Simulation summary

Crystal; System; Functional; Remark; Average number of bonds between adsorbate and surface, Nb [per molecule]; Mean bonding distance between oxygen in the molecule and gallium in the surface [Å]
bare GaN(10-10); ordered monolayer of the phosphonic acid C2H7O3P (R-PO(OH)2 → RPO3H* + H*, R = ethyl, H* on a surface anion), 4.06 molecules per nm², 2 per cell; rev-vdW-DF2; protons moved, so the layer isn't quite the equation's product; 1.5; 1.86